Calculated properties

DFT-PBEsol run on MnNi7 in Im-3m finished: mass density = 9.024 g/cc, average distance from each atom to its closest neighbor = 2.405 Å, unit cell dimension a = 5.555 Å, ⟨d_NN⟩ (Ni site, 8-fold coordination) = 2.405 Å
DFT-r2SCAN run on BaPt4O8 in #166 finished: mass density = 8.254 g/cc, average distance from each atom to its closest neighbor = 2.090 Å, unit cell dimension a = 6.408 Å, lattice parameter c = 17.75 Å, ⟨d_NN⟩ (Pt site, 6-fold coordination) = 2.079 Å
DFT-r2SCAN run on chromium diarsenide (CrAs2) in #205 finished: mass density = 5.913 g/cc, average distance from each atom to its closest neighbor = 2.456 Å, unit cell dimension a = 6.098 Å, minimum distance from Cr to any other atom = 2.551 Å
DFT-PBEsol run on ZrCr2Pd9 in P4/mmm finished: mass density = 10.87 g/cc, average distance from each atom to its closest neighbor = 2.714 Å, unit cell dimension a = 3.889 Å, lattice parameter c = 11.65 Å, ⟨d_NN⟩ (Cr site, 12-fold coordination) = 2.734 Å
rev-vdW-DF2 run on auric iodide (AuI3) in #14 finished: mass density = 6.340 g/cc, average distance from each atom to its closest neighbor = 2.667 Å, unit cell dimension a = 7.068 Å, unit cell dimension b = 13.52 Å, lattice parameter c = 7.087 Å, conventional-cell β = 116.7 deg
DFT-PBEsol run on Ti2NbRu3 in #38 finished: mass density = 9.213 g/cc, average distance from each atom to its closest neighbor = 2.532 Å, unit cell dimension a = 4.518 Å, unit cell dimension b = 3.066 Å, lattice parameter c = 12.80 Å, ⟨d_NN⟩ (Ru site, 12-fold coordination) = 2.801 Å
DFT-r2SCAN run on BiTe2 in #12 finished: mass density = 6.993 g/cc, average distance from each atom to its closest neighbor = 2.861 Å, unit cell dimension a = 16.21 Å, unit cell dimension b = 4.504 Å, lattice parameter c = 6.269 Å, conventional-cell β = 105.6 deg
DFT-r2SCAN run on Ba2Zn3 in R-3m finished: mass density = 4.685 g/cc, average distance from each atom to its closest neighbor = 3.169 Å, unit cell dimension a = 4.727 Å, lattice parameter c = 25.87 Å, mean distance between the Zn site and its first-shell neighbors = 3.114 Å